DFT results

bismuth(III) selenite (P21/c) was studied in r²SCAN shifted to the HSE06 gap+SOC, where its onset of direct absorption at 1 per μm equals 4.12 eV, its calculated onset above band gap equals 0.08 eV, its onset of direct absorption at 10 per μm equals 4.37 eV, its direct absorption at 589 nm equals 0.00 per μm and its efficiency of an ideal solar cell 0.5 μm thick by direct absorption equals 0.0 %.